LDA gives Li2AuSb [F-43m, cubic] a density of states within about 0.2 eV of the Fermi level of 0.073 states/eV per atom.
r²SCAN+rVV10 gives TiTa2NbC4 [P2/m, monoclinic] (+1.5% equibiaxial strain in (001)) a density of states within about 0.2 eV of the Fermi level of 0.336 states/eV per atom.
rSCAN gives ScTa [P-3m1, trigonal] a density of states within about 0.2 eV of the Fermi level of 1.095 states/eV per atom and a mean Fermi velocity of 2.280 10⁵ m/s.
GGA-PBE gives La2Au2SnAs [P-6m2] (-1% biaxial strain in the (0001) plane) a density of states within about 0.2 eV of the Fermi level of 0.886 states/eV per atom, an energy relative to the unstrained cell of 2.043 meV/atom and a mean in-plane stress, positive in tension of -1.179 GPa.
PBE+D3(BJ) gives InTe [Fm-3m] (-1.2% biaxial strain in the (001) plane) a density of states within about 0.2 eV of the Fermi level of 0.450 states/eV per atom, a mean Fermi velocity of 10.04 10⁵ m/s, an energy relative to the unstrained cell of 3.099 meV/atom and a mean in-plane stress, positive in tension of -1.249 GPa.
GGA-PBEsol gives NiCu2Al [R-3m] (+1.5% uniaxial strain along [0001]) a density of states within about 0.2 eV of the Fermi level of 0.610 states/eV per atom, a mean Fermi velocity of 4.419 10⁵ m/s, an energy relative to the unstrained cell of 1.850 meV/atom and a uniaxial stress, positive in tension of 3.422 GPa.
r²SCAN+rVV10 predicts that NbAg [R-3m, rhombohedral] has a density of states within about 0.2 eV of the Fermi level of 0.843 states/eV per atom, a mean Fermi velocity of 5.885 10⁵ m/s and an energy relative to the Cmmm structure of 50.11 meV/atom.
r²SCAN predicts that Hf3ZrN2 [Amm2, orthorhombic] (at 5 gigapascals) has a density of states within about 0.2 eV of the Fermi level of 0.394 states/eV per atom.
rVV10 predicts that MoReTe4 [P-6m2] has a density of states within about 0.2 eV of the Fermi level of 0.585 states/eV per atom, a spin polarisation near the Fermi level of 22.63 % and a largest spin moment on one atom of 0.400 μB.
optB86b-vdW predicts that CoPd3GeSi3 [Pm, monoclinic] has a density of states within about 0.2 eV of the Fermi level of 0.292 states/eV per atom.
AM05 predicts that LiAu6Cd [P4/mmm, tetragonal] has a density of states within about 0.2 eV of the Fermi level of 0.297 states/eV per atom.
WC gives GaInN2 [P4/mmm, tetragonal] (remark: doubtful) a density of states within about 0.2 eV of the Fermi level of 0.124 states/eV per atom.
TPSS predicts that MnCoS2 [R-3m, rhombohedral] (-1% [0001] uniaxial strain) has a density of states within about 0.2 eV of the Fermi level of 0.557 states/eV per atom, a mean Fermi velocity of 4.263 10⁵ m/s, a spin polarisation near the Fermi level of -3.52 % and a largest spin moment on one atom of 3.923 μB.
GGA-PBEsol gives MgZn [R-3m] a density of states within about 0.2 eV of the Fermi level of 0.387 states/eV per atom and a mean Fermi velocity of 11.40 10⁵ m/s.
SCAN gives ZrTiN2 [R-3m, rhombohedral] a density of states within about 0.2 eV of the Fermi level of 0.390 states/eV per atom and a mean Fermi velocity of 6.866 10⁵ m/s.
GGA-PBE predicts that SnPb [Fm-3m, cubic] has a density of states within about 0.2 eV of the Fermi level of 0.618 states/eV per atom.